Within r²SCAN, Ti₅Ni₂ [C2/c] is found to have a shortest Ti–Ni bond length of 2.28 Å.
Within r²SCAN, Sr2NiIrAl4 [Amm2] is found to have an average atomic basin volume of strontium from Bader analysis of 20.4 Å^3, an average atomic basin volume of nickel from Bader analysis of 29.4 Å^3, an average atomic basin volume of iridium from Bader analysis of 40.7 Å^3 and an average atomic basin volume of aluminum from Bader analysis of 15.3 Å^3.
ScMg₄Ag [P4/mmm] was studied in r²SCAN, where its K0 equals 50 GPa.
Ag(C₄H₄N₂)(NO₂) [C2/c] was studied in r2SCAN+rVV10, where its formation energy equals 0.0 eV atom⁻¹.
Within r2SCAN + spin-orbit coupling, La2O2S [P63/mmc] is found to have a VB spin splitting of 0.00 meV, a k-linear spin-splitting coefficient of the valence band of 0.00 eV Å, an energy separation of the spin-split conduction bands of 0.00 meV and a conduction-band spin-splitting coefficient α of 0.00 eV Å.
Within r²SCAN, LiIrIn2 [Fm-3m] (remark: metallic, and in good metals electrons carry most of the heat) is found to have a carrier thermal conductivity at 300 K according to the Wiedemann–Franz law of 79 W m-1 K-1, a bulk-to-shear modulus ratio of 2.77, a speed of longitudinal sound waves of 4.08 km s⁻¹, a shear sound velocity of 2.02 km s⁻¹, a mean sound velocity vm of 2.26 km s⁻¹, a θD of 262 K and a glass limit of κ_lat of 0.68 W m-1 K-1.
Within r2SCAN+rVV10, dipotassium sodium citrate [P1̄] is found to have a stiffness matrix element C11 of 65.3 GPa, a stiffness matrix element C12 of 27.1 GPa, a stiffness matrix element C13 of 12.5 GPa, a stiffness matrix element C22 of 71.4 GPa, a stiffness matrix element C23 of 23.4 GPa and a stiffness matrix element C33 of 39.4 GPa.
Sc₄RuRh₃ [Pmmm] was studied in r²SCAN, where its density of states at the Fermi level equals 0.30 per eV per atom.
Within r²SCAN, Pd4CuAu3 [I4/mmm] is found to have an average atomic basin volume of palladium from Bader analysis of 15.2 Å^3, an average atomic basin volume of copper from Bader analysis of 11.3 Å^3 and an average atomic basin volume of gold from Bader analysis of 17.2 Å^3.
Within r²SCAN, HfCu [P4mm] is found to have an average atomic basin volume of hafnium from Bader analysis of 16.6 Å^3 and an average atomic basin volume of copper from Bader analysis of 16.4 Å^3.
PdCuZn6 [C2/m] was studied in r²SCAN, where its mean atomic volume equals 14 Å³ per atom.
Within r²SCAN, Mg₄PtBi [C2/c] is found to have a reflectivity (450 nm) of 59 %, a reflectivity (550 nm) of 57 %, a reflectivity (633 nm) of 57 % and a reflectivity (650 nm) of 58 %.
Na₃Ti₂VTe₆ [C2/m] was studied in r2SCAN+rVV10, where its electric field gradient Vzz at Ti equals 2.43 ×10²¹ V/m², its ηQ(Ti) equals 0.58, its Ti quadrupolar coupling constant CQ (absolute value) equals 14.5 MHz, its highest NQR transition frequency for Ti equals 3.00 MHz, its electric field gradient Vzz at V equals 3.03 ×10²¹ V/m² and its ηQ(V) equals 0.16.
Within r2SCAN+rVV10, Na₂Sr₅Cl₁₂ [C2/m] is found to have a theoretical band gap of 5.3 eV.
ZrNb3In2C2 [P3m1] was studied in r²SCAN, where its Re(ε) at 633 nm equals 7.9 and its absorptive part ε2 of the complex permittivity for 633 nm light equals 19.
Within r²SCAN, La₂Pd₃GaAl₄ [P4̄m2] is found to have an interband contribution to ε2 at 0.5 eV of 93, an interband contribution to ε2 at 0.75 eV of 48, an interband contribution to ε2 at 1 eV of 29, an interband contribution to ε2 at 1.25 eV of 23, an interband contribution to ε2 at 1.5 eV of 25 and an interband contribution to ε2 at 2 eV of 15.